{"formula": "Ru (0001), bare", "case": "inhibitor layer of benzotriazole (bound by benzotriazole → C6H5N3*), 1.57 nm² surface unit cell", "xc": "rev-vdW-DF2//r²SCAN+rVV10", "remark": "r2SCAN+rVV10 missed its lab check on layers' densities and losses", "areal density at saturation (limit: no sites left, or further molecules bound more than 2.1 eV less strongly than the first) [molecules per nm²]": 1.9}
{"formula": "amorphous SiO2 surface with an OH density of 4.1 nm⁻²", "case": "inhibitor layer of trimethoxy(propyl)silane (bound by Si(nPr)(OMe)3 + H* → SiC5H13O2* + CH4O), 1.45 nm² surface unit cell", "xc": "r²SCAN+rVV10", "remark": "this method missed its lab check on layers' densities and losses; one patch of a glass that a learned potential made; the slab has a lower form; this layer may not form", "areal density at saturation (limit: no sites left, or further molecules bound more than 0.6 eV less strongly than the first) [molecules per nm²]": 2.8}